| Compound | Symmetry | Case | Theory | Remark | Result |
|---|---|---|---|---|---|
| Zr₅Ge₃ | P6₃/mcm | relaxed using the r2SCAN functional | PBEsol | - | product ρλ of resistivity and mean free path (constant mean free path, along a) 32.5 ×10⁻¹⁶ Ω m²; product ρλ of resistivity and mean free path (constant mean free path, along c) 17.9 ×10⁻¹⁶ Ω m²; product ρλ of resistivity and mean free path (constant mean free path, from the conductivity's mean over directions) 25.5 ×10⁻¹⁶ Ω m² |
| the aqueous cleavage of the Si-N bond of SiF3-N(SiH3)2 (a cluster model of silicon nitride) by H2PO4⁻ | - | 3 further explicit waters, etchant at 1 mol/L, associative path | PBE0-D3(BJ)/SMD//B3LYP-D4 | this method missed its lab check; the change with temperature is unreliable; another path, with a much lower barrier, may be taken instead; ωB97M-V's Si-N barriers are far below those from measured etch rates | log10 of the Eyring rate per bond in s⁻¹ (80 °C, 1 mol/L of etchant) 5.3; log10 of the Eyring rate per bond in s⁻¹ (160 °C, 1 mol/L of etchant) 4.8 |
| a-InGaZnO (In:Ga:Zn = 4:1:1) | - | Zn atom (bonded to 4 O; 3.61 Å from the defect) at an O vacancy holding one H (charge -1; as H on metal; the missing O was bonded to 2 In and 2 Ga; nearest metals Ga at 1.8 Å, Ga at 2.2 Å, In at 2.3 Å, In at 2.3 Å and Ga at 3.4 Å) | r2SCAN | not checked against measurements; a learned potential made the glass; the structure isn't a minimum in HSE06; it may ionize in a larger cell; metals trap two of the electrons, and in HSE06 such forms are almost never as stable as charge +1; without the cell's charged background, about 0.2 eV higher per unit of positive charge; with the core hole its sign may differ | initial-state Zn 1s binding-energy shift (relative to its element's mean in the defect-free film) 0.49 eV; initial-state Zn 1s binding-energy shift (relative to the same atom without the defect) 0.08 eV |
| clean Cu(111) | - | Si atom (bonded to 3 H and N, and to 2 Cu of the surface) of intact adsorbed SiH3(NiPr2), surface coverage 1.14 nm⁻² | RPBE ΔSCF on r2SCAN+rVV10 geometries | its lab check passed, but had no case like this; at best metastable, as a reacted form is lower | core-level Si 2p3/2 binding energy (from the Fermi level, calibrated to one measured line) 100.47 eV |